Computed values

With transition-state theory on r2SCAN+rVV10 (no better than guessing on published processes), we obtain for the initial uptake of (1-ethyl-1,4-cyclohexadiene)(ethylbenzene)ruthenium after the inhibitor bis(dimethylamino)dimethylsilane (100 Pa; a layer with a one-molecule gap in each cell wherever it stays) on clean Ru(0001) vs. amorphous SiO2 with 4.1 OH/nm² (10 Pa precursor partial pressure) (remark: this method missed its lab check on sticking probabilities; first steps on ideal surfaces, not a film's selectivity; one patch of a glass that a learned potential made; the limits are for a further step that takes 1 s or no time; the reference surface relaxed to a lower form; the slab has a lower form; this approach missed its lab check on selectivity; uptake on Ru(0001) is rough; uptake on SiO2 is rough) a lower bound on log10 of the ratio of uptake rates, Ru(0001) to SiO2, at 150 °C of 16.8, a lower bound on log10 of the ratio of uptake rates, Ru(0001) to SiO2, at 250 °C of 12.8, a lower bound on log10 of the ratio of uptake rates, Ru(0001) to SiO2, at 350 °C of 8.7, an upper limit of log10 of the uptake rate on Ru(0001) over that on SiO2 at 150 °C of 20.6, an upper limit of log10 of the uptake rate on Ru(0001) over that on SiO2 at 250 °C of 20.5 and an upper limit of log10 of the uptake rate on Ru(0001) over that on SiO2 at 350 °C of 20.5.